Calculated properties

With TASK on r²SCAN geometries, we obtain for Tl-doped Ge (Fd-3m, 3.4×10²⁰ cm⁻³, 0.781 at.% substitutional Tl) (non-SOC calculation, ordered array of neutral impurities, host at its undoped r2SCAN lattice constants, conduction band edge defined at L) (remark: not checked against measurements) a shift on doping of the lowest level into which the conduction band edge splits of 0.016 eV, a spectral weight of the lowest level into which the conduction band edge splits of 74 %, a shift on doping of the second-lowest level into which the conduction band edge splits of 0.067 eV and a spectral weight of the second-lowest level into which the conduction band edge splits of 21 %.
With LAK on r²SCAN geometries, we obtain for Bi-doped 3C-SiC (F-43m) with 6.25% of the C sites substituted (3.0×10²¹ cm⁻³) (periodic charge-neutral doping, pristine r2SCAN lattice constants, SOC not included) (remark: not checked against measurements) a shift on doping of the lowest level into which the conduction band edge splits of -1.563 eV, a spectral weight of the lowest level into which the conduction band edge splits of 30 %, a shift on doping of the second-lowest level into which the conduction band edge splits of 0.215 eV and a spectral weight of the second-lowest level into which the conduction band edge splits of 63 %.
Calculations on P63mc 4H-SiC with 2.78% Te occupancy of the C sublattice (1.3×10²¹ cm⁻³) (periodic array of neutral dopants, site beside 4 Si (hexagonal), at the undoped r2SCAN lattice, site symmetry m, no spin-orbit coupling) with TASK on r²SCAN geometries (remark: not checked against measurements; another form is close in energy, and other methods may prefer it; the conduction band edge is ill-defined) yield a shift on doping of the lowest level into which the conduction band edge splits of -0.902 eV, a spectral weight of the lowest level into which the conduction band edge splits of 31 %, a shift on doping of the second-lowest level into which the conduction band edge splits of -0.055 eV, a spectral weight of the second-lowest level into which the conduction band edge splits of 50 %, a shift on doping of the third-lowest level into which the conduction band edge splits of 0.412 eV and a spectral weight of the third-lowest level into which the conduction band edge splits of 9 %.
Calculations on diamond-structure Ge (Fd-3m) in which C replaces 1.85% of the atoms (N_C = 8.1×10²⁰ cm⁻³) (periodically repeated neutral dopants, lattice constants fixed at the undoped r2SCAN values, no SOC, L-point conduction band edge) with r²SCAN (remark: not checked against measurements; the doped cell is a semimetal) yield a shift on doping of the lowest level into which the conduction band edge splits of -0.230 eV, a spectral weight of the lowest level into which the conduction band edge splits of 72 %, a shift on doping of the second-lowest level into which the conduction band edge splits of 0.402 eV and a spectral weight of the second-lowest level into which the conduction band edge splits of 26 %.